A sheet of TaS2 (under an in-plane biaxial strain of +1.5%) was studied in PBEsol, where its electronic density of states near the Fermi level (within about 0.2 eV) equals 0.517 states/eV per atom, its elastic strain energy equals 5.224 meV/atom and its mean normal membrane stress (tension positive) equals 1.755 N/m.
GeAs2S2Te2 [I-4m2, no. 119] (using the GeSb2S2Te2 cell parameters) was studied in PBEsol, where its electronic density of states near the Fermi level (within about 0.2 eV) equals 0.380 states/eV per atom.
Within PBE+D3(BJ), Li4MgPbO4 [C2/m, no. 12] is found to have an electronic density of states near the Fermi level (within about 0.2 eV) of 0.126 states/eV per atom.
ordered Hf0.5Zr0.5 [P-6m2, no. 187] (under biaxial strain of -4.5% in the (0001) plane, other dimensions fixed) was studied in TPSS, where its electronic density of states near the Fermi level (within about 0.2 eV) equals 0.967 states/eV per atom and its Fermi-surface average of vF equals 3.270 10⁵ m/s.
Be2Ta3 [P4/mbm, no. 127] was studied in LDA, where its electronic density of states near the Fermi level (within about 0.2 eV) equals 0.779 states/eV per atom.
Within PBEsol, PtNiGe2 [P2_1/m, no. 11] ((001) in-plane biaxial strain of -0.75%) is found to have an electronic density of states near the Fermi level (within about 0.2 eV) of 0.361 states/eV per atom, an elastic strain energy of 1.327 meV/atom and an average in-plane stress (σxx + σyy)/2 (tensile > 0) of -1.767 GPa.
Within r2SCAN, CoNiSi4 [P4/mmm, no. 123] (-2% uniaxial strain parallel to [001]) is found to have an electronic density of states near the Fermi level (within about 0.2 eV) of 0.168 states/eV per atom.
Within WC, maldonite (Au2Bi) is found to have an electronic density of states near the Fermi level (within about 0.2 eV) of 0.227 states/eV per atom.